Computed values

- missing O atom with 2 H atoms added, near the boundary of amorphous La2O3 on amorphous SiO2, z = 1.8 Å into amorphous La2O3, with z = 0 at interface 1: TASK (remark: one site in one model; a metastable level in HSE06; the passivant doesn't stay bonded at the defect; the defect moves or rebonds away from this site; includes a wider rearrangement of the stack; an unsure charge correction; its depth differs with its charge; the same calculation in HSE06 missed its lab check) defect level (+4/+3) above E_V of a-La2O3 3.46 eV